First-principles data

SnGeSSe3 (P21/m), +1.5% biaxial strain in the (100) plane; HSE06+D3; theoretical lowest direct band-gap energy E_dir 1.208 eV; energy difference ΔE with respect to the unstrained lattice 5.039 meV per atom; avg. in-plane stress (+ = tension) 2.160 GPa
orthorhombic Al3As2BN2 (Cmm2); HSE12s; theoretical band-gap energy 0.0 eV
tetragonal As4Hf5 (I4/m); GGA-PBEsol; N(E) within ~0.2 eV of E_F 0.524 states/eV per atom
monoclinic SSbScTe2 (Cm); SCAN; N(E) within ~0.2 eV of E_F 0.174 states/eV per atom
TiPt2 (I41/amd); GGA-PBEsol; mean atomic volume 15 Å³ per atom
Cu2NiSiSe4 (Pmn21); MACE-MPA-0 (machine-learned potential); mean atomic volume 21 Å³ per atom
tetragonal Cd3GaIn4Zr8 (I4/mmm), -1% uniaxial strain along [001]; r²SCAN; mean atomic volume 21 Å³ per atom
hexagonal GeNiV (P-62m); SevenNet-l3i5 (machine-learned potential); lowest zone-centre optic mode frequency (negative when imaginary) 75.87 1/cm
rhombohedral Co4HgSc3 (R-3m); SevenNet-0 (machine-learned potential); arithmetic mean of the Voigt and Reuss shear moduli 26.84 GPa; Hill-averaged Young's modulus 75.08 GPa; c11 165.6 GPa; c12 114.3 GPa; c13 98.02 GPa; c33 160.7 GPa
wolframite InO4Ta (P2/c), +2% biaxial strain in the (010) plane; mBJ; electron effective mass m* 1.23 m0
orthorhombic NiSi3Zr (Cmmm); BEEF-vdW; N(E) within ~0.2 eV of E_F 0.214 states/eV per atom
cubic Al2O7Ti2 (Fd-3m); BLYP (remark: doubtful: it includes the strain energy of another functional's geometry); E_form -2.7 eV/atom
tetragonal AgNi2Sb (P4/mmm); RPA@r²SCAN; E_form 0.0 eV/atom
orthorhombic CeCuHf2N4 (Cmcm); PET-OMat-S (machine-learned potential); E_form -1.4 eV/atom
tetragonal Ag4Al3Ca2Mg (P-4m2); GGA-PBEsol; N(E) within ~0.2 eV of E_F 0.468 states/eV per atom
triclinic CuMnO2 (P-1); GGA-PBEsol (remark: doubtful); orientationally averaged effective hole mass (harmonic average) 2.392 m0